Computed values

Compound, Space group, Functional, Magnetic moment [μB/atom]
U2PtSi3, Pmm2, r2SCAN, 0.00
Cu7 Mn1 Zn4, #2, r2SCAN, 0.00
F6 Pd1 Sn1, #163, r2SCAN, 0.00
Bi3 Mn2 O14 Sb3, #166, r2SCAN+U, 0.00
Co1 Rh1, #123, r2SCAN, 1.51
Al3 Sc2 Y3, #71, r2SCAN, 0.00
Eu1 F6 Fr2 Rb1, #225, r2SCAN, 0.60
Co6 Hf1 Zr5, #71, r2SCAN, 0.49
CuF2, Cmmm, r2SCAN, 0.00
Ce1 H5 Ru1, #71, r2SCAN, 0.01
Si2 Ti2 Y1, #139, r2SCAN, 0.00
Fe5 Ga1 Zn2, #139, r2SCAN, 1.59
Cd1 Cs2 F6 Na1, #225, r2SCAN, 0.10
Pb2 S6 Tl3 U1, #12, r2SCAN+rVV10, 0.00
ScTiGe, I4/mmm, r2SCAN, 0.54
Y2MnIr3Si4, P-4m2, r2SCAN, 0.00
Zr3FeB7, Cmcm, r2SCAN, 0.00
Ni1 Pd1 Rh1, #8, r2SCAN, 0.72
Ag1 Cu1 O2, #10, r2SCAN+U, 0.00
Cr1 Ir2 Mn1, #123, r2SCAN, 0.11
Ag2 Mg1 Mn2 O6, #148, r2SCAN+U, 0.55
Br8 Co1 Fe2 K1, #1, r2SCAN+U+rVV10, 0.50
Cu3 Mn1 S4, #121, r2SCAN, 0.25
MoCr2Rh5, I4/mmm, r2SCAN, 0.00